Simulation summary

Q: What does PBEsol give for NbRuCo2 (P4/mmm) (+3% shear strain between [001] and [110])?
A: The density of states within about 0.2 eV of the Fermi level is 1.031 states/eV per atom, the mean Fermi velocity is 3.317 10⁵ m/s, the energy relative to the unstrained cell is 6.359 meV/atom and the shear stress is 5.493 GPa.

Task: estimate the PBEsol result for Nb2Ni3 (Immm) (at the lattice parameters of Nb2Pt3).
Answer: density of states within about 0.2 eV of the Fermi level 0.955 states/eV per atom

Q: What does r2SCAN give for NiSbO2 (C2221) (under uniaxial strain of +2% in the [100] direction)?
A: The density of states within about 0.2 eV of the Fermi level is 0.116 states/eV per atom, the spin polarisation near the Fermi level is -60.69 %, the largest spin moment on one atom is 1.065 μB, the energy relative to the unstrained cell is 1.379 meV/atom and the uniaxial stress, positive in tension is 1.621 GPa.

Task: estimate the LDA+U result for FeVF6 (Fm-3m) (on the lattice of FeNbF6) (remark: doubtful: the cells may be in different spin or electronic states, so their differences needn't come from the stated change).
Answer: density of states within about 0.2 eV of the Fermi level 1.553 states/eV per atom and spin polarisation near the Fermi level 28.50 %

Task: estimate the HSE06 result for MgScIrPt (P4mm).
Answer: density of states within about 0.2 eV of the Fermi level 0.219 states/eV per atom

Task: estimate the PBEsol result for Ti2MoCu (P4/mmm).
Answer: density of states within about 0.2 eV of the Fermi level 0.969 states/eV per atom, mean Fermi velocity 3.128 10⁵ m/s, shear modulus (Hill average) 48.57 GPa, Young's modulus (Hill average) 132.1 GPa, elastic constant C11 245.7 GPa and elastic constant C12 137.8 GPa

Task: estimate the revTPSS result for Ti3Pt2Au (P4/mmm) (at the lattice parameters of Sc3Pt2Au).
Answer: density of states within about 0.2 eV of the Fermi level 1.354 states/eV per atom, spin polarisation near the Fermi level 31.77 % and largest spin moment on one atom 0.775 μB

Task: estimate the PBEsol result for CaNi2AgZn2 (P-3m1).
Answer: density of states within about 0.2 eV of the Fermi level 0.506 states/eV per atom

Q: What does PBEsol give for CeFeGe3 (I4mm) (at 2.5 GPa) (remark: doubtful: the average over energy may be far from the value at the Fermi level itself, and can even change the other way)?
A: The density of states within about 0.2 eV of the Fermi level is 1.018 states/eV per atom.

Task: estimate the LAK result for ZrAuAl (P63/mmc) (-3% uniaxial strain along [11-20]).
Answer: density of states within about 0.2 eV of the Fermi level 0.481 states/eV per atom

Q: What does WC give for CaCu2Ge2 (I4/mmm)?
A: The density of states within about 0.2 eV of the Fermi level is 0.311 states/eV per atom.

Q: What does r2SCAN give for In2Te (R-3m)?
A: The density of states within about 0.2 eV of the Fermi level is 0.319 states/eV per atom.

Q: What does PBEsol give for NiInBi (P63mc)?
A: The density of states within about 0.2 eV of the Fermi level is 0.565 states/eV per atom.

Q: What does PBEsol give for Sc3Ru3BP2 (P-62m)?
A: The density of states within about 0.2 eV of the Fermi level is 0.221 states/eV per atom, the shear modulus (Hill average) is 117.7 GPa, the Young's modulus (Hill average) is 293.2 GPa, the elastic constant C11 is 371.8 GPa, the elastic constant C12 is 121.3 GPa and the elastic constant C13 is 128.8 GPa.

Task: estimate the LAK result for Mo2GaC MAX phase (P63/mmc) (under uniaxial strain of -2% in the [1-100] direction).
Answer: density of states within about 0.2 eV of the Fermi level 0.501 states/eV per atom

Q: What does r2SCAN give for SrBaBr2 (R-3m)?
A: The density of states within about 0.2 eV of the Fermi level is 0.561 states/eV per atom and the mean Fermi velocity is 2.360 10⁵ m/s.

Q: What does r2SCAN give for Ba2SnGe (Amm2)?
A: The density of states within about 0.2 eV of the Fermi level is 0.303 states/eV per atom, the mean Fermi velocity is 3.121 10⁵ m/s, the Drude plasma energy (mean over directions) is 1.634 eV and the resistivity times mean free path, ρλ (mean over directions) is 85.21 10⁻¹⁶ Ω m².

Task: estimate the r²SCAN+rVV10 result for HfPtPdZn (I-4m2).
Answer: density of states within about 0.2 eV of the Fermi level 0.270 states/eV per atom and mean Fermi velocity 2.996 10⁵ m/s

Q: What does PBEsol give for NbRh (P2/m) (at 6 GPa)?
A: The density of states within about 0.2 eV of the Fermi level is 0.965 states/eV per atom.

Task: estimate the optB86b-vdW result for HgSbAs (P3m1).
Answer: density of states within about 0.2 eV of the Fermi level 0.297 states/eV per atom and mean Fermi velocity 8.195 10⁵ m/s

Q: What does LDA give for VPd2Pt (P4/mmm) (under biaxial strain of -2.4% in the (100) plane, other dimensions fixed)?
A: The density of states within about 0.2 eV of the Fermi level is 1.072 states/eV per atom, the mean Fermi velocity is 2.329 10⁵ m/s, the spin polarisation near the Fermi level is 84.32 % and the largest spin moment on one atom is 1.149 μB.

Task: estimate the HSE06 result for VWRhPt (Pmmm).
Answer: density of states within about 0.2 eV of the Fermi level 0.388 states/eV per atom and mean Fermi velocity 7.350 10⁵ m/s

Task: estimate the MS-PBEl result for HfTaNbC2 (Imm2) ((001)-plane biaxial strain: +2%).
Answer: density of states within about 0.2 eV of the Fermi level 0.324 states/eV per atom

Task: estimate the optB86b-vdW result for Mg2Pd (I4/mmm) (at the lattice parameters of Ti2Pd).
Answer: density of states within about 0.2 eV of the Fermi level 0.335 states/eV per atom and mean Fermi velocity 8.451 10⁵ m/s